## Sc2TiPd3 (space group Cmmm)
DFT-r2SCAN results
remark: elastically unstable
stiffness coefficient c11: 190 GPa
stiffness coefficient c12: 116 GPa
stiffness coefficient c13: 97.3 GPa
stiffness coefficient c22: 152 GPa
stiffness coefficient c23: 94.9 GPa
stiffness coefficient c33: 169 GPa

## TmMoO4F (space group P21/c)
DFT-r2SCAN results
stiffness coefficient c11: 165 GPa
stiffness coefficient c12: 70.7 GPa
stiffness coefficient c13: 67.1 GPa
stiffness coefficient c22: 156 GPa
stiffness coefficient c23: 66.5 GPa
stiffness coefficient c33: 170 GPa

## Zr3SnC2 MAX phase
DFT-r2SCAN results
stiffness coefficient c11: 310 GPa
stiffness coefficient c12: 84.0 GPa
stiffness coefficient c13: 86.6 GPa
stiffness coefficient c33: 285 GPa
stiffness coefficient c44: 105 GPa

## La3YP4 (space group Cmmm, No. 65)
r2SCAN+rVV10 results
stiffness coefficient c11: 145 GPa
stiffness coefficient c12: 29.2 GPa
stiffness coefficient c13: 67.1 GPa
stiffness coefficient c22: 184 GPa
stiffness coefficient c23: 29.1 GPa
stiffness coefficient c33: 145 GPa